Crystal, Symmetry, Method, Colour CIELAB (L*), Colour CIELAB (a*), Colour CIELAB (b*), Colour CIELAB (C*)
La₂Ni₄AuSn₃, P4̄m2, r2SCAN, 75, 5, 8, 9
Zr3Bi2Te, Cmcm, r2SCAN, 76, 0.00, 4, 4
LaAu2Sn2, I4/mmm, r2SCAN, 80, 1, 0.00, 1
La₂Pd₂Pt₄Si, I4/mmm, r2SCAN, 76, 3, 3, 4
LaB₂C₂, P4/mbm, r2SCAN, 56, 7, 0.00, 7
ZrCuInGa, Pmmm, r2SCAN, 76, -2, -2, 3
TaCo₉Al₂, P4/mmm, r2SCAN, 79, 4, 1, 4
Y₈Sn₃AsTe₄, R3̄m, r2SCAN+rVV10, 67, -1, 3, 3
AgZn₄Ga, F4̄3m, r2SCAN, 92, -2, 1, 2
CaZn2AlSi, I-4m2, r2SCAN, 80, -4, -2, 4
Sr₃Zn₂Sn₃, Cmcm, r2SCAN, 78, 1, -5, 6
MgPd₄Sb₂, P4/mmm, r2SCAN, 63, 25, 4, 25
HfNbMo14, Cmmm, r2SCAN, 82, 0.00, 1, 1
Ca₂NiPd₃As₄, P4̄m2, r2SCAN, 75, 5, 19, 20
Ce₃Sn, Pm3̄m, r2SCAN, 80, -2, 2, 2
Ca3CuZn3, C2/m, r2SCAN, 86, 3, 2, 4
Mg3Cu2, R-3, r2SCAN, 95, -1, 3, 3
Pd₆Cu₂Ag, Fmmm, r2SCAN, 84, 0.00, 5, 5
La₂RhIr₃, R3̄m, r2SCAN, 83, 2, 8, 8
BaPdAgSn₂, P4/nmm, r2SCAN, 82, -4, 24, 24
C49 ZrSi₂, -, r2SCAN, 78, -1, 1, 2
Hf2CuP, P21/m, r2SCAN, 70, 1, -1, 1
Ni₅Zn₂GaB₂, P4/mbm, r2SCAN, 78, -3, 11, 11
CaLaPtSi₃, Fmmm, r2SCAN, 75, -3, 5, 5
Zr2Zn2InAl, P-6m2, r2SCAN, 74, 2, 5, 5
Ca₂Pt₄InGe₃, P4̄m2, r2SCAN, 82, -3, 14, 14
AgPdTe₄, P2/m, r2SCAN+rVV10, 89, 0.00, 1, 1
HfIr3Zn2, Cmmm, r2SCAN, 74, 1, 0.00, 1
ZnAl3, R-3m, r2SCAN, 95, -1, -1, 1
ordered Hf₀.₅Zr₀.₅Sn₂, Amm2, r2SCAN, 79, 0.00, -1, 1
Pd₃Ag₂Au₃, Immm, r2SCAN, 80, 2, 4, 4
Y₂RhIr, P4/mmm, r2SCAN, 77, 5, 24, 24